According to r²SCAN, the (111) surface of Cu2AuVSe4 (space group P-42m) (remark: may be polar) has a surface energy of 0.5 J/m².
At the r²SCAN level, a (103)-oriented surface of Ge1 S2 Y3 (space group Immm) shows a work function of 3.0 eV.
At the r²SCAN level, Cu1 Mg4 Rh1 (space group I422) shows a bulk modulus of 68 GPa.
At the r2SCAN+rVV10 level, Pd5 Sb1 Zn5 (space group P3m1) shows a bulk modulus of 142 GPa.
According to HSE, Ba4 Sb4 Zr1 (space group P-1) has a calculated band gap of 1.2 eV.
At the r²SCAN level, Na2Sn2O3 (space group I213) shows a shear modulus of 26 GPa and a Young's modulus of 62 GPa.
At the r2SCAN+U level, Mg2 Ni1 O3 (space group C2/m) shows a free path beyond which half of the heat is carried at 300 K by the Boltzmann equation in r2SCAN+U of 87.4 nm and a share of the heat-carrying phonons' scattering that is by four-phonon collisions at 300 K by the Boltzmann equation in r2SCAN+U of 5.2 %.
According to r2SCAN+rVV10, Ge1 Sn1 Te2 (space group P2_1/m) has a volume of 30 Å³ per atom.